{"formula": "ordered Na0.5K0.5In0.5Ga0.5F3", "sg": "F-43m, No. 216", "xc": "MS1", "remark": "doubtful: the cell and its end members may not have kept one structure", "ΔH_mix relative to NaIn2GaF6 (Fm-3m) and NaK2GaF6 (Fm-3m) [meV per atom]": 0.369}